When Si: silicon with 1 C and 2 N added, and 1 Si removed, structure fbf3cd is calculated with DFT (r2SCAN), the ΔE vs. initial structure is -4.18 eV.